DFT results

## hexagonal SnTiHfC in P-6m2
r2SCAN results
Ti–C nearest-neighbor distance: 2.17 Å
Hf–C nearest-neighbor distance: 2.26 Å
Ti–Sn nearest-neighbor distance: 2.96 Å
Hf–Sn nearest-neighbor distance: 3.06 Å

## orthorhombic Sn3GaSr2 in Pmm2
r2SCAN results
Ga–Sn nearest-neighbor distance: 2.64 Å
smallest tin–tin separation d_min: 2.85 Å
Sr–Sn nearest-neighbor distance: 3.50 Å